DFT results

1. PrZnGa (P63/mmc): r²SCAN mean Bader atomic volume of praseodymium 22.2 Å3, mean Bader atomic volume of zinc 20.1 Å3, mean Bader atomic volume of gallium 25.0 Å3
2. monoclinic SrMg$_{9}$Cu$_{3}$ (C2/m): r²SCAN mean Bader atomic volume of strontium 21.4 Å3, mean Bader atomic volume of magnesium 12.1 Å3, mean Bader atomic volume of copper 46.1 Å3
3. tetragonal MgPd$_{3}$Al$_{2}$ (P4/mmm): r²SCAN mean Bader atomic volume of magnesium 5.8 Å3, mean Bader atomic volume of palladium 23.4 Å3, mean Bader atomic volume of aluminum 6.4 Å3
4. PdPtF5 (C2/c): r²SCAN mean Bader atomic volume of palladium 14.2 Å3, mean Bader atomic volume of platinum 15.0 Å3, mean Bader atomic volume of fluorine 13.7 Å3
5. monoclinic C$_{13}$H$_{14}$Co (Pc): r2SCAN+rVV10 mean Bader atomic volume of cobalt 10.8 Å3, mean Bader atomic volume of carbon 9.8 Å3, mean Bader atomic volume of hydrogen 6.4 Å3
6. beta-K2SO4-type dirubidium tetrachlorocobaltate: r2SCAN+U+rVV10 mean Bader atomic volume of rubidium 28.2 Å3, mean Bader atomic volume of cobalt 12.6 Å3, mean Bader atomic volume of chlorine 34.0 Å3
7. rhombohedral Sc$_{2}$AgAu$_{4}$Al (R$\bar{3}$m): r²SCAN mean Bader atomic volume of scandium 10.4 Å3, mean Bader atomic volume of silver 17.7 Å3, mean Bader atomic volume of gold 23.9 Å3, mean Bader atomic volume of aluminum 8.4 Å3
8. trigonal Na$_{2}$Tl$_{7}$ (P$\bar{3}$1m): r²SCAN mean Bader atomic volume of sodium 11.1 Å3, mean Bader atomic volume of thallium 33.7 Å3